Crystal  Symmetry  System  Functional  Result
monoclinic MgGa2S2Te2  C2, #5  -  r²SCAN  formation energy -0.82 eV per atom
rhombohedral Sc2GeSe  R-3m, #166  in the unit cell of Sc2GeS  PBEsol  phonon-limited resistivity at 300 K 21.1 μΩ cm